First-principles data

crystal, space group, case, theory, remark, result
trigonal La2Au3Zn6, P31m, "neutral Au-on-La antisite (Au_La), 33 atoms per supercell, pure elements as reference", HSE06 hybrid DFT, doubtful: it includes the strain energy of another functional's geometry, formation energy 2.25 eV
rhombohedral Ni5O8, R-3m, "neutral native O interstitial (O_i), 26-site supercell", PBEsol+DMFT, -, largest lasting moment of a d shell in the paramagnet 1.865 μB; largest instantaneous moment of a d shell 1.910 μB
tetragonal TaVPd6, P4/mmm, "Hf incorporated on the Ta sublattice (Hf_Ta), sublattice concentration 1/4", DFT (PBEsol), -, density of states within about 0.4 eV of the Fermi level 0.697 states/eV per atom; net spin moment of the cell 8.016 μB; largest spin moment on one atom 1.927 μB
triclinic Sr3In7Ga4, P-1, "neutral vacancy on the In sublattice (V_In) (4-fold site), 28 atoms per supercell, pure elements as reference", HSE06 hybrid DFT, doubtful: it includes the strain energy of another functional's geometry, formation energy 0.57 eV
trigonal Ta2Sn3SSe9, P3m1, "neutral vacancy on the Ta sublattice (V_Ta) (site 1 of 2), 45 atoms per supercell, pure elements as reference", DFT-LDA, doubtful: it includes the strain energy of another functional's geometry, formation energy 2.96 eV
cubic Ba2CaTeO6, Fm-3m, "(110) surface, 8.9 Å slab", MS0, -, electron affinity 2.69 eV
CaSnN2, R-3m, "(10-10) surface, 9.5 Å film", r2SCAN meta-GGA, -, work function 4.73 eV
Hg2ZnSTe2, I-4m2, "(100) surface, 4.3 Å film", HSEsol, -, electron affinity 3.90 eV
ScPd9Ag2, P4/mmm, "Au substituting for Ag, 1 in 8", HSEsol, -, density of states within about 0.4 eV of the Fermi level 0.620 states/eV per atom
orthorhombic Sc4ZrN5, Immm, -, r2SCAN meta-GGA, -, volume 11.5 Å³ per atom
triclinic Mg9LaGa3, P-1, "In incorporated on the Mg sublattice (In_Mg) (12-fold site), sublattice concentration 1/18", r2SCAN+SOC, -, density of states within about 0.4 eV of the Fermi level 0.381 states/eV per atom
tetragonal Fe4Pt4Ni, I4/mmm, "(110) surface, 11.4 Å slab", r2SCAN meta-GGA, -, net magnetic moment 1.66 μB per atom